First-principles data

- ThWSi2 (Pnma, #62): r²SCAN bulk modulus B_0 155 GPa
- ordered Cd0.2Zn0.8Te (P3m1, #156), temperature: 300, mass of: Cd, mass: 24.3: Boltzmann equation in the hybrid HSE06, with Cd's mass set to 24.3 average κ_L at 300 K (HSE06 BTE, one element's mass modified) 9.12 W m-1 K-1, maximum directional κ_lat at T = 300 K from the phonon BTE with HSE06 force constants and an artificial mass for one element 10.09 W m-1 K-1, HSE06 Boltzmann-transport lattice thermal conductivity κ_l along the poorest-conducting direction at 300 K after mass substitution on one element 7.18 W m-1 K-1, HSE06 BTE anisotropy factor of κ_lat (max/min over directions) at T = 300 K with the mass of one atomic species changed 1.41, directionally averaged lattice thermal conductivity of the isotopically pure crystal at 300 K from the Boltzmann transport equation using HSE06, with an altered atomic mass for one element 9.40 W m-1 K-1, HSE06-BTE average phonon linewidth normalized by frequency at 300 K with mass substitution on one element 1.05 %